Calculated properties

| Compound | Space group | Method | Remark | Result |
|---|---|---|---|---|
| C18H16FNO | P21 | r²SCAN+rVV10 | - | n(N 2p) per atom summed over filled states 3.2; band center ε_2p − E_VBM of occupied N states -4.22 eV; n(F 2p) per atom summed over filled states 5.2; band center ε_2p − E_VBM of occupied F states -5.92 eV |
| CuIn3Mg4 | P4/mmm, #123 | r2SCAN meta-GGA | - | electric field gradient (EFG) Vzz at copper nuclei 1.90 ×10²¹ V/m²; (Vxx − Vyy)/Vzz at the Cu site 0.00; abs(CQ) for Cu 10.1 MHz; position of the highest-frequency peak in the copper NQR spectrum 5.05 MHz |
| AlIrSc | Pnma, #62 | r2SCAN meta-GGA | - | hyperbolic spectral bandwidth Δ(ħω) 0.00 eV; average imaginary part of the interband relative permittivity (800–2500 nm) 39 |
| RbSb | P2_1/c, #14 | r²SCAN+rVV10 | - | single-crystal elastic constant C11 25.8 GPa; single-crystal elastic constant C12 9.4 GPa; single-crystal elastic constant C13 9.9 GPa; single-crystal elastic constant C22 32.2 GPa; single-crystal elastic constant C23 10.8 GPa; single-crystal elastic constant C33 29.9 GPa |
| GaSnSrZn2 | I4mm, #107 | r2SCAN meta-GGA | - | product of resistivity and electron mean free path along the least favourable axis 30.9 ×10⁻¹⁶ Ω m² |
| K3O3Tc | Cmcm, #63 | HSE06 hybrid DFT | - | computed band-gap energy 3.1 eV |
| AgGa2Pd2 | P4/mbm, #127 | r2SCAN meta-GGA | metallic, and in good metals electrons carry most of the heat | ratio of bulk to shear moduli (K/G) 3.21; vl 4.48 km/s; transverse speed of sound 2.10 km/s; vm 2.37 km/s; Debye temperature 284 K; minimum lattice contribution to the thermal conductivity 0.78 W/m·K |
| GeRh5Ti6 | Immm, #71 | r2SCAN meta-GGA | - | 3d-projected local density of states at the Fermi level per eV per titanium atom 1.01; 4d-projected local density of states at the Fermi level per eV per rhodium atom 0.37; 4s-projected local density of states at the Fermi level per eV per germanium atom 0.028; 4p-projected local density of states at the Fermi level per eV per germanium atom 0.14 |
| C12H7ClFN3 | P-1, #2 | r²SCAN with spin–orbit coupling | - | r2SCAN+SOC band gap 2.64 eV |
| Nb5W2 | I4/mmm, #139 | r2SCAN meta-GGA | - | ε′(633 nm) -3.8; absorptive part ε2 of the complex permittivity for 633 nm light 24 |
| F2Fe3O4 | C2/m, #12 | r²SCAN+U | - | hole effective density of states (Nv) at 300 K 5.4e+19 cm⁻³; separation of the two highest valence bands in the VBM spin channel 0.42 eV; energy separation between the spin-up and spin-down valence-band maxima 0.11 eV |
| Ga4La2Ni3Ru | P-4m2, #115 | r2SCAN meta-GGA | - | electric field gradient (EFG) Vzz at lanthanum nuclei 0.69 ×10²¹ V/m²; (Vxx − Vyy)/Vzz at the La site 0.60; abs(CQ) for La 3.42 MHz; position of the highest-frequency peak in the lanthanum NQR spectrum 0.706 MHz; electric field gradient (EFG) Vzz at ruthenium nuclei 6.63 ×10²¹ V/m²; (Vxx − Vyy)/Vzz at the Ru site 0.00 |
| F7HfTm | P2_1, #4 | r2SCAN meta-GGA | - | atomic volume 15 Å³/atom |
| Bi2Ca3Pt | Pnma, #62 | r²SCAN+rVV10 | - | electronic density of states at the Fermi level N(EF) 0.032 per eV per atom |
| Cl6CoCrTl | C2, #5 | r²SCAN+U+rVV10 | - | hole effective density of states (Nv) at 300 K 2.5e+19 cm⁻³; separation of the two highest valence bands in the VBM spin channel 0.53 eV; energy separation between the spin-up and spin-down valence-band maxima 0.22 eV |
| Li3Cr2(CO3)2(PO4)2 | P1 | r²SCAN+U | - | me* at 4° from b 2.9 m_e; effective electron mass at 10° to the a direction 14 m_e |
| Ag2Se6TiV2 | C2/m, #12 | r2SCAN meta-GGA | - | ΔEf -0.8 eV atom⁻¹ |
| CdNa2S4Sn | I-4, #82 | GW (G0W0@r²SCAN) | - | computed band-gap energy 3.6 eV |
| CrGeO6W | P4_2nm, #102 | r²SCAN+U | - | hole effective mass in the ab plane 7.7 m_e; hole eff. mass (c direction) 2.9 m_e |
| Cl6KPuRb2 | P2_1/c, #14 | r²SCAN+rVV10 | - | magnetic moment per atom 0.5 μB per atom |
| C7H12N2O3 | P-1, #2 | r²SCAN+rVV10 shifted to the HSE06 gap | - | long-wavelength refractive index 1.61; ion-clamped dielectric constant 2.59; refractive index n (λ = 589 nm) 1.63; optical birefringence (λ → ∞) 0.117; refractive-index anisotropy at 589 nm 0.125; Abbe number Vd 51 |
| Ba2F2O2 | C2/m, #12 | r²SCAN shifted to the HSE06 gap | - | long-wavelength refractive index 1.67; ion-clamped dielectric constant 2.77; refractive index n (λ = 589 nm) 1.68; optical birefringence (λ → ∞) 0.076; refractive-index anisotropy at 589 nm 0.078; Abbe number Vd 58 |
| Cl7CsSn2Tl2 | Imm2, #44 | HSE06 hybrid DFT | - | computed band-gap energy 2.8 eV |
| Cd3Y | Cmcm, #63 | r2SCAN meta-GGA | - | electronic density of states at the Fermi level N(EF) 0.46 per eV per atom |